Calculated properties

When Dy2OSeF2 (space group P63/m) is calculated with r²SCAN shifted to the HSE06 gap (remark: 4f levels left out), the onset of direct absorption at 1 per μm is 4.15 eV, the calculated onset above band gap is 0.30 eV, the onset of direct absorption at 10 per μm is 4.33 eV, the direct absorption at 589 nm is 0.00 per μm and the efficiency of an ideal solar cell 0.5 μm thick by direct absorption is 0.0 %.